First-principles data

Within PET-OMat-S+D3(BJ) (machine-learned potential), K₂ThBr₆ (P3̄1m) ([112̄0] axis strained uniaxially by -2%) is found to have an energy relative to the unstrained cell of 0.649 meV/atom and a uniaxial stress, positive in tension of -0.245 GPa.

Within DFT-PBEsol, Rb2PdF3Cl (Amm2) (+4.5% shear strain between [001] and [010]) is found to have an energy relative to the unstrained cell of 1.811 meV/atom and a shear stress of 0.582 GPa.

Ge₆SSeTe₄ (P3m1) (-3% equibiaxial strain in (0001)) was studied in rVV10, where its energy relative to the unstrained cell equals 13.00 meV/atom and its mean in-plane stress, positive in tension equals -2.553 GPa.

gamma′-GaSe (-4.5% equibiaxial strain in (0001)) was studied in r2SCAN+D3(BJ), where its energy relative to the unstrained cell equals 43.52 meV/atom and its mean in-plane stress, positive in tension equals -6.717 GPa.

B₃PAsSb (P3m1) (-1.5% equibiaxial strain in (0001)) was studied in PET-MAD-S 1.6 (machine-learned potential), where its energy relative to the unstrained cell equals 7.317 meV/atom and its mean in-plane stress, positive in tension equals -5.598 GPa.

Within PET-OMAD-S (machine-learned potential), chalcopyrite AgAlS₂ (I4̄2d) ([001] axis strained uniaxially by +1%) is found to have an energy relative to the unstrained cell of 0.243 meV/atom and a uniaxial stress, positive in tension of 0.371 GPa.

cubic CeO₂ ([001] axis strained uniaxially by +0.75%) was studied in DFT-PBEsol, where its energy relative to the unstrained cell equals 0.594 meV/atom and its uniaxial stress, positive in tension equals 2.274 GPa.

InGaZnO₄ (R3m) ([112̄0] axis strained uniaxially by -3%) was studied in optPBE-vdW, where its energy relative to the unstrained cell equals 5.503 meV/atom and its uniaxial stress, positive in tension equals -4.801 GPa.

tetragonal BaTiO3 (P4mm) (-2.4% biaxial strain in the (110) plane, other dimensions held) was studied in DFT-PBEsol, where its energy relative to the unstrained cell equals 16.38 meV/atom and its mean in-plane stress, positive in tension equals -9.307 GPa.

Within r2SCAN+D3(BJ), GaS (R3̄m) ([0001] axis strained uniaxially by -1.5%) is found to have an energy relative to the unstrained cell of 0.947 meV/atom and a uniaxial stress, positive in tension of -0.713 GPa.

Within BLYP+D3(BJ), Rb2NaInF6 (I4/m) (+1.2% biaxial strain in the (110) plane) (remark: doubtful) is found to have an energy relative to the unstrained cell of 1.110 meV/atom and a mean in-plane stress, positive in tension of 0.972 GPa.

Within GFN1-xTB (tight binding), Ga2AlAs3 (I-4m2) (+1% biaxial strain in the (001) plane) is found to have an energy relative to the unstrained cell of 1.133 meV/atom and a mean in-plane stress, positive in tension of 0.766 GPa.

wurtzite ZnS (P6₃mc) ([112̄0] axis strained uniaxially by -0.8%) was studied in DFT-r2SCAN, where its energy relative to the unstrained cell equals 0.384 meV/atom and its uniaxial stress, positive in tension equals -0.749 GPa.

NaMgBN₂ (I4̄m2) ([001] axis strained uniaxially by -1.5%) was studied in DFT-r2SCAN, where its energy relative to the unstrained cell equals 0.819 meV/atom and its uniaxial stress, positive in tension equals -1.141 GPa.

Within DFT-r2SCAN, AuIrS₂ (R3̄m) ([0001] axis strained uniaxially by +1%) is found to have an energy relative to the unstrained cell of 1.559 meV/atom and a uniaxial stress, positive in tension of 2.583 GPa.

Within DFT-r2SCAN, HgP₂ (Pna2₁) (+1.5% [001] uniaxial strain, lateral dimensions fixed) is found to have an energy relative to the unstrained cell of 1.482 meV/atom and a uniaxial stress, positive in tension of 1.368 GPa.

MgZnSe2 (R-3m) (+1% biaxial strain in the (0001) plane) was studied in DFT-PBEsol, where its energy relative to the unstrained cell equals 1.626 meV/atom and its mean in-plane stress, positive in tension equals 1.428 GPa.

Within DFT-PBEsol, ZrSi₂C₃ (Imm2) (-3.6% equibiaxial strain in (100)) is found to have an energy relative to the unstrained cell of 46.02 meV/atom and a mean in-plane stress, positive in tension of -17.40 GPa.

Bi₂O₂Se (I4/mmm) (+3% equibiaxial strain in (110)) was studied in SCAN+rVV10, where its energy relative to the unstrained cell equals 15.76 meV/atom and its mean in-plane stress, positive in tension equals 4.522 GPa.

Within TM, 2H-YCuO₂ (+0.5% equibiaxial strain in (0001)) is found to have an energy relative to the unstrained cell of 0.246 meV/atom and a mean in-plane stress, positive in tension of 0.880 GPa.

Within SevenNet-l3i5 (machine-learned potential), Ca₄SeTe₃ (Cmmm) (+3% [010] uniaxial strain, lateral dimensions fixed) is found to have an energy relative to the unstrained cell of 5.797 meV/atom and a uniaxial stress, positive in tension of 1.864 GPa.

NiAs-type NbS (P63/mmc) (+2% uniaxial strain along [1-100], other dimensions held) was studied in MACE-MPA-0 (machine-learned potential), where its energy relative to the unstrained cell equals 5.425 meV/atom and its uniaxial stress, positive in tension equals 5.448 GPa.

Within DFT-PBEsol, Pd₃Si₂ (R3̄m) (+2.4% equibiaxial strain in (0001)) (remark: doubtful) is found to have an energy relative to the unstrained cell of 11.80 meV/atom.

RbK₂ReO₄ (I4̄) (-0.8% equibiaxial strain in (001)) was studied in SevenNet-0 (machine-learned potential), where its energy relative to the unstrained cell equals 0.407 meV/atom and its mean in-plane stress, positive in tension equals -0.388 GPa.